First-principles data

At the PBEsol level, Rb₂AgCl in Cmcm (remark: without LO-TO splitting) shows a maximum zone-center phonon frequency (no LO-TO splitting) of 146 1/cm.
At the r²SCAN+D3(BJ) level, C₅H₁₀CdN₄O₄S₂ in P2₁2₁2₁ (at 6 gigapascals) shows a frequency of the lowest Γ-point optical mode (negative values denote imaginary frequencies) of 38.25 1/cm.
According to rev-vdW-DF2, α-nitrogen (N) ([001], [110] shear strain component = +0.75%) has an electron effective mass of 1.79 mₑ.
At the r2SCAN level, Pd₈CuAuIn₆ in I4/mmm (uniaxial strain ∥ [100]: -1.5%) shows a mean atomic volume of 17 Å3/atom.